Simulation summary

polycrystalline CsCl-type RhAl interconnect line with no liner, depth-to-width ratio 2, at 295 K, specularity p = 0, grain length equal to conductor width; r2SCAN + a Boltzmann-Landauer line model (remark: not checked against measurements; some of the line model's inputs missed their lab checks); resistivity from phonon scattering: 4.09 μΩ cm; resistivity added by wall scattering (10 nm wide trench): 13.9 μΩ cm; resistivity added by wall scattering (20 nm wide trench): 7.32 μΩ cm
polycrystalline CsCl-type RuAl interconnect line with no liner, depth-to-width ratio 2, at 295 K, specularity p = 0, grain length equal to conductor width; r2SCAN + a Boltzmann-Landauer line model (remark: not checked against measurements; some of the line model's inputs missed their lab checks); resistivity from phonon scattering: 6.68 μΩ cm; resistivity added by wall scattering (10 nm wide trench): 4.14 μΩ cm; resistivity added by wall scattering (20 nm wide trench): 1.97 μΩ cm